DFT results

With optB88-vdW//rev-vdW-DF2, we obtain for the reaction Ir(EtCp)(cod)* → Ir(cyclo[CCH2CH2CHCHCH2CH2CH])(EtCp)* + H* on Ir(111) precovered with 0.6 (EtCp) per nm² (1.61 nm² cell, cod: 1,5-cyclooctadiene) (remark: the same calculation in rev-vdW-DF2 missed its lab check on clean surfaces' barriers; any barrier to entering the layer is left out) a transition-state energy referenced to the vapour-phase reactant of -0.83 eV.
With r2SCAN+rVV10, we obtain for the band of the antisymmetric deformation of SiH3 bonded to Si (2 modes per cell) at the reacting site after the step SiH4(g) → SiH3* + H* (at an adatom and the nearest rest atom (bare Si and bare Si)) on clean Si(111)-2×2 with adatoms (lateral cell size 1.5 nm²) (remark: the product may have lower forms) a harmonic freq. (intensity-weighted avg.) of 933 cm⁻¹ and a vibrational wavenumber in the harmonic approximation with hydrogen exchanged for deuterium of 669 cm⁻¹.